{"formula": "molybdenum disulphide (MoS2)", "case": "neutral antisite molybdenum on the sulfur sublattice in a sheet, 36-atom cell", "xc": "DFT (PBE)", "net magnetic moment of the simulation cell (spin only) [μ_B]": 2, "maximum local spin moment [μ_B]": 1.680}
{"formula": "CoPd3Ge2Si2", "sg": "Pm, #6", "xc": "SevenNet-0 (machine-learned potential)", "formation energy from the elements [eV per atom]": -0.48}
{"formula": "K4PtPd", "sg": "R-3m", "case": "(11-20) surface, 10.7 Å film", "xc": "vdW-DF", "electron affinity χ [eV]": 1.49}
{"formula": "CoPd2Ni2", "sg": "I4mm", "xc": "PET-OMat-S (machine-learned potential)", "formation energy from the elements [eV per atom]": 0.03}
{"formula": "tetragonal perovskite PTO", "xc": "HSE06 hybrid DFT", "calculated maximum bandgap in the neighbourhood of the Fermi energy [eV]": 3.216, "calculated highest occupied to lowest unoccupied eigenvalue gap [eV]": 3.216}
{"formula": "AlGa3N4", "sg": "P3m1, #156", "xc": "DFT (PBEsol)", "formation energy from the elements [eV per atom]": -0.85}
{"formula": "LuAP (LuAlO3)", "sg": "Cm, #8", "case": "neutral vacancy on the lutetium sublattice (7-fold site), 30-atom cell, from the pure elements", "xc": "LAK", "remark": "doubtful: it includes the strain energy of another functional's geometry", "formation enthalpy [eV]": 12.73}
{"formula": "HZO (HfZrO4)", "sg": "P21, #4", "xc": "DFT (PBE)", "average volume per atom [Å³/atom]": 11.5}
{"formula": "SnSiO4", "sg": "Cmmm", "case": "(010) surface, 12.9 Å film", "xc": "DFT (PBEsol)", "electron affinity χ [eV]": 5.77}
{"formula": "rhombohedral perovskite lanthanum gallate (11-20) surface", "case": "5.6 Å film", "xc": "revPBE+D3(BJ)", "ionization energy [eV]": 5.69}
{"formula": "L12 PdPt3 (111) surface", "case": "6.9 Å film", "xc": "LDA (VWN)", "remark": "doubtful: it includes the strain energy of another functional's geometry", "specific surface energy [J/m²]": 2.17}
{"formula": "TiMo2 (001) surface", "sg": "Fmmm, #69", "case": "13.1 Å film", "xc": "DFT (PBEsol)", "work function φ [eV]": 4.87}